Calculated properties

Formula	Case	Functional	Remark	Result
reaction AlH(CH3)2* → AlH(CH3)* + CH3* on Al/Ni-terminated NiAl(110) precovered with 3.0 (EtCp) per nm²	slab cell with a surface area of 1.64 nm²	harmonic transition-state theory on RPBE//rev-vdW-DF2	the saddle has no imaginary mode on a rigid slab; any barrier to entering the layer is left out	log10 of the reactive sticking coefficient at 300 °C, neglecting site blocking by the layer -8.6
H elimination from adsorbed SiH2I2 to adsorbed SiHI2 on Si-terminated RhSi(011) (MnP-type, lattice axes b < a < c) carrying 10.1 F/nm²	slab cell with a surface area of 1.58 nm²	harmonic transition-state theory on RPBE//rev-vdW-DF2	the layer has a lower arrangement that the search missed; the barrier may be too high, as the path starts above the reactants' lowest state; the surface itself rearranges; counts from the reactant's rearranged layer; the top may be too high, as its layer is in a higher form than the reactant's; may include a further rebuilding of the surface	log10 of the reactive sticking coefficient at 300 °C, neglecting site blocking by the layer -26.2
reaction Pt(CH3)2(CO)2* → Pt(CH3)2(CO)* + CO* on Si-terminated PtSi(011) (axes b < a < c) precovered with 5.7 I per nm²	slab cell with a surface area of 1.58 nm²	harmonic transition-state theory on r²SCAN+rVV10//rev-vdW-DF2	the same calculation in rev-vdW-DF2 missed its lab check on clean surfaces' barriers; the barrier may be too high, as the path starts above the reactants' lowest state; no saddle was found on the path; may be too fast, as any rise to the separated fragments isn't counted	log10 of the reactive sticking coefficient at 300 °C, neglecting site blocking by the layer -6.8
reaction Ru(tmm)(CO)3* → Ru(CH2C(CH)CH2)(CO)3* + H* on Al-terminated RuAl(100) precovered with 16.1 H per nm²	1.61 nm² cell, tmm: trimethylenemethane	harmonic transition-state theory on RPBE//rev-vdW-DF2	any barrier to entering the layer is left out; may be too fast, as any rise to the separated fragments isn't counted	log10 of the reactive sticking coefficient at 300 °C, neglecting site blocking by the layer -12.7
the reaction SiHCl3* → SiHCl2* + Cl* on Ru/Si-terminated CsCl-type RuSi(110) precovered with 16.5 Ru per nm²	0.97 nm² cell	harmonic transition-state theory on optB88-vdW//rev-vdW-DF2	the same calculation in rev-vdW-DF2 missed its lab check on clean surfaces' barriers; the program warned about an electronic state; the saddle is mainly another motion than the bond's breaking; further bonds break past the saddle	log10 of the probability of reaction per surface impingement from the gas at 300 °C 0.0
the reaction Mo((CH3)3CN)2(N(CH3)2)2* → Mo((CH3)3CN)2(CH3NCH2)(N(CH3)2)* + H* on Si-terminated tetragonal MoSi2(112) precovered with 19.4 Mo per nm²	1.65 nm² cell	harmonic transition-state theory on rev-vdW-DF2	this method missed its lab check on clean surfaces' barriers; only an estimate, as no saddle converged; may be too fast, as any rise to the separated fragments isn't counted	log10 of the probability of reaction per surface impingement from the gas at 300 °C 0.0
reaction (CH3)2NNH2* → N(CH3)2* + NH2* on Ru(0001) precovered with 1.9 (MeCp) per nm²	slab cell with a surface area of 1.59 nm²	harmonic transition-state theory on r²SCAN+rVV10//rev-vdW-DF2	the same calculation in rev-vdW-DF2 missed its lab check on clean surfaces' barriers; any barrier to entering the layer is left out; may be too fast, as any rise to the separated fragments isn't counted	log10 of the reactive sticking coefficient at 300 °C, neglecting site blocking by the layer 0.0
reaction CoCp(CO)2* → Co(cyclo[CCHCHCHCH])(CO)2* + H* on Co/Si-terminated CoSi(100) precovered with 6.4 Cl per nm²	slab cell with a surface area of 1.56 nm²	harmonic transition-state theory on RPBE//rev-vdW-DF2	any barrier to entering the layer is left out; may be too fast, as any rise to the separated fragments isn't counted	log10 of the reactive sticking coefficient at 300 °C, neglecting site blocking by the layer -23.1
the reaction Rh(cod)(Cp)* → Rh(Cp)* + cod* on Rh(111) precovered with 5.1 H per nm²	1.57 nm² cell, cod: 1,5-cyclooctadiene	harmonic transition-state theory on RPBE//rev-vdW-DF2	any barrier to entering the layer is left out; DFT didn't follow the whole path; may be too fast, as any rise to the separated fragments isn't counted	log10 of the reactive sticking coefficient at 300 °C, neglecting site blocking by the layer -22.9
SiCl4* → SiCl3* + Cl* over Ni-terminated δ-Ni2Si(100) (axes b < a < c) in the presence of 7.6 O per nm²	slab cell with a surface area of 1.05 nm²	harmonic transition-state theory on RPBE//rev-vdW-DF2	the layer has a lower arrangement that the search missed; the surface itself rearranges; counts from the reactant's rearranged layer; may include a further rebuilding of the surface; any barrier to entering the layer is left out	log10 of the reactive sticking coefficient at 300 °C, neglecting site blocking by the layer -17.5
surface step Co(CO)4(ads) → Co(CO)3(ads) + CO(ads) on Al/Co-terminated CoAl(110) with a preadsorbed CO coverage of 4.4 nm⁻²	slab cell with a surface area of 0.91 nm²	harmonic transition-state theory on optB88-vdW//rev-vdW-DF2	the same calculation in rev-vdW-DF2 missed its lab check on clean surfaces' barriers; no saddle, as the path falls straight to the products; may be too fast, as any rise to the separated fragments isn't counted	log10 of the reactive sticking coefficient at 300 °C, neglecting site blocking by the layer 0.0
Ir(CH2CHCH2)3* → Ir(CH2CHCH2)2(CH2CCH2)* + H* on Ir(211) already carrying 7.7 × 10¹⁴ CO/cm²	slab cell with a surface area of 1.82 nm²	harmonic transition-state theory on optB88-vdW//rev-vdW-DF2	the same calculation in rev-vdW-DF2 missed its lab check on clean surfaces' barriers; any barrier to entering the layer is left out; may be too fast, as any rise to the separated fragments isn't counted	log10 of the reactive sticking coefficient at 300 °C, neglecting site blocking by the layer 0.0
reaction Ti(C6H6)2* → Ti(cyclo[CCHCHCHCHCH])(C6H6)* + H* on Si-terminated C54-TiSi2(111) precovered with 8.8 Cl per nm²	slab cell with a surface area of 1.82 nm²	harmonic transition-state theory on rev-vdW-DF2	this method missed its lab check on clean surfaces' barriers; the layer has a lower arrangement that the search missed; the barrier may be far too high, as the path may not begin at the reactant's lowest pose; the surface itself rearranges; the layer rearranges into a higher form than its reference, and a lower one may exist; may include a further rebuilding of the surface; any barrier to entering the layer is left out; only an estimate, as no saddle converged; may be too fast, as any rise to the separated fragments isn't counted	log10 of the reactive sticking coefficient at 300 °C, neglecting site blocking by the layer -2.1
the reaction MoO2I2* → MoO2I* + I* on Mo(111)	-	harmonic transition-state theory on optB88-vdW//rev-vdW-DF2	the same calculation in rev-vdW-DF2 missed its lab check on barriers; it probably has a faster way to split	log10 of the probability of reaction per surface impingement from the gas at 300 °C 0.0
dissociation of adsorbed Si2Cl6 into 2 SiCl3* on Ni/Si-terminated NiSi(111) precovered with 2.6 PF3 nm⁻²	slab cell with a surface area of 1.16 nm²	harmonic transition-state theory on RPBE//rev-vdW-DF2	only an estimate, as no saddle converged; may be too fast, as any rise to the separated fragments isn't counted; further bonds break past the saddle	log10 of the reactive sticking coefficient at 300 °C, neglecting site blocking by the layer -35.9
hydrogen transfer to the surface (SiH3CH3* → SiH2CH3* + H*) on Si-terminated Mo3Si(110) with an initial Si adatom density of 17.7 nm⁻²	slab cell with a surface area of 1.35 nm²	harmonic transition-state theory on RPBE//rev-vdW-DF2	the search may have missed a lower arrangement of the layer	log10 of the probability of reaction per surface impingement from the gas at 300 °C -11.8
F-transfer step from adsorbed Al(CH3)2F to the Pt(111) surface, Al(CH3)2F* → Al(CH3)2* + F*	-	harmonic transition-state theory on r²SCAN+rVV10//rev-vdW-DF2	the same calculation in rev-vdW-DF2 missed its lab check on barriers; the barrier may be far too high, as the path may not begin at the reactant's lowest pose; a reactant or product has no intact minimum	log10 of the probability of reaction per surface impingement from the gas at 300 °C 0.0
F elimination from adsorbed NbF5 to adsorbed NbF4 on Si-terminated NbSi2(10-12) already carrying 13.7 F/nm²	slab cell with a surface area of 1.53 nm²	harmonic transition-state theory on r²SCAN+rVV10//rev-vdW-DF2	the same calculation in rev-vdW-DF2 missed its lab check on clean surfaces' barriers; the surface itself rearranges; the layer rearranges into a higher form than its reference, and a lower one may exist; may include a further rebuilding of the surface; no saddle, and the path may rise further; may be too fast, as any rise to the separated fragments isn't counted	log10 of the reactive sticking coefficient at 300 °C, neglecting site blocking by the layer -21.2
reaction TiCpCl3* → Ti(cyclo[CCHCHCHCH])Cl3* + H* on Al-terminated Al3Ti(110) precovered with 5.0 C2H5 per nm²	slab cell with a surface area of 1.4 nm²	harmonic transition-state theory on RPBE//rev-vdW-DF2	the layer rearranges into a higher form than its reference, and a lower one may exist; may be too fast, as any rise to the separated fragments isn't counted	log10 of the reactive sticking coefficient at 300 °C, neglecting site blocking by the layer -41.7
the reaction Al(N(CH3)2)3* → Al(N(CH3)2)2* + N(CH3)2* on Al-terminated θ-CuAl2(001) precovered with 2.2 dmap per nm²	1.83 nm² cell, dmap: 1-dimethylamino-2-propoxide	harmonic transition-state theory on optB88-vdW//rev-vdW-DF2	the same calculation in rev-vdW-DF2 missed its lab check on clean surfaces' barriers; the surface itself rearranges; the layer rearranges into a higher form than its reference, and a lower one may exist; any barrier to entering the layer is left out; may be too fast, as any rise to the separated fragments isn't counted	log10 of the reactive sticking coefficient at 300 °C, neglecting site blocking by the layer -4.4
the reaction AlH(CH3)2* → Al(CH3)2* + H* on Al/Ir-terminated IrAl(110) precovered with 7.8 CH3 per nm²	1.02 nm² cell	harmonic transition-state theory on RPBE//rev-vdW-DF2	the surface itself rearranges; the layer rearranges into a higher form than its reference, and a lower one may exist; any barrier to entering the layer is left out	log10 of the reactive sticking coefficient at 300 °C, neglecting site blocking by the layer -23.9
dissociation of adsorbed SiH2Br2 to adsorbed SiH2Br and Br on Sc/Si-terminated ScSi(010) (unit cell with c < a < b)	-	harmonic transition-state theory on r²SCAN+rVV10//rev-vdW-DF2	the same calculation in rev-vdW-DF2 missed its lab check on barriers; it probably has a faster way to split; no saddle was found on the path	log10 of the probability of reaction per surface impingement from the gas at 300 °C 0.0
elementary step WOCl4* → WCl4* + O* on the Si termination of tetragonal WSi2(112) at 5.6 nm⁻² I precoverage	slab cell with a surface area of 1.24 nm²	harmonic transition-state theory on optB88-vdW//rev-vdW-DF2	the same calculation in rev-vdW-DF2 missed its lab check on clean surfaces' barriers; the layer has a lower arrangement that the search missed; the barrier may be too high, as the path starts above the reactants' lowest state; the surface itself rearranges; the layer rearranges into a higher form than its reference, and a lower one may exist; may include a further rebuilding of the surface; may be too fast, as any rise to the separated fragments isn't counted	log10 of the reactive sticking coefficient at 300 °C, neglecting site blocking by the layer -7.8
elementary step SiH2Cl2* → SiHCl2* + H* on the Ir-precovered (19.1 per nm²) Si-terminated IrSi(011) surface, axes b < a < c	slab cell with a surface area of 1.57 nm²	harmonic transition-state theory on rev-vdW-DF2	this method missed its lab check on clean surfaces' barriers; the saddle is mainly another motion than the bond's breaking	log10 of the probability of reaction per surface impingement from the gas at 300 °C 0.0